According to r2SCAN, Ru substituting for Mn in MnCo2Ge (space group Fm-3m) (1 in 8) has a density of states within about 0.4 eV of the Fermi level of 0.333 states/eV per atom, a spin polarisation near the Fermi level of 61.91 %, a net spin moment of the cell of 41.02 μB and a largest spin moment on one atom of 3.321 μB.
According to mBEEF, the N_C defect (next to 6 Zr) in rhombohedral HfZr3C4 (space group R-3m, No. 166) (1 of 16 replaced) has a density of states within about 0.4 eV of the Fermi level of 0.135 states/eV per atom.
At the PBEsol level, monoclinic FePtNi4 (space group P2/m, No. 10) shows a bulk modulus of 228 GPa.
According to rVV10, a neutral Se vacancy (site 2 of 3) in Al2Se3 (space group P3m1) (45-atom cell) has a theoretical widest gap near the Fermi level of 0.849 eV and a theoretical gap between filled and empty levels of 0.849 eV. Measurements on undoped Al2Se3 (wurtzite, P63mc) find a band gap of 3.1 eV (298 K).
At the vdW-DF3-opt2 level, the (110) tetragonal GaAl4N5 surface (space group I4/m, No. 87) (18.3 Å slab) (remark: doubtful: it includes the strain energy of another functional's geometry) shows a surface energy of 2.46 J/m2.
At the r2SCAN+D3(BJ) level, a sheet of monoclinic PtTe2 (space group C2/m, No. 12) (2-layer-thick film) shows an electron affinity of 4.40 eV.
At the r2SCAN level, the neutral Va_Ta defect (site 2 of 4) in trigonal Ta4NbCN4 (space group P3m1, No. 156) (calculated in a cell of 40 atoms) shows a mean outward shift of the defect site's first shell of neighbours of 0.079 Å and a largest shift of a host atom of 0.163 Å.
At the PET-OMat-S (machine-learned potential) level, the Au_Ni defect in tetragonal RhNi2Zn3 (space group P4/mmm, No. 123) (1 of 8 replaced) shows a substitution energy of 0.18 eV.
At the SCAN level, Li8Te3SeO16 (space group P2) shows a formation energy of -1.68 eV/atom.
At the PBEsol level, the (11-20) trigonal Rb2LiAlF6 surface (space group P-3m1, No. 164) (11.7 Å slab) shows an ionization potential of 7.30 eV.
At the r2SCAN level, the In_Zn defect (site 2 of 3) in orthorhombic Sr2Zn4AlSn3 (space group C222, No. 21) (1 of 12 replaced) shows a lattice constant a of 6.409 Å, a lattice constant b of 6.445 Å, a lattice constant c of 11.45 Å, a mean distance from the doped site to its 4 nearest neighbours of 2.866 Å and a change in volume per atom of 2.059 %.
At the HSE06 level, Mo2SSe2Te (space group R3m) shows a theoretical widest gap near the Fermi level of 0.802 eV and a theoretical gap between filled and empty levels of 0.802 eV.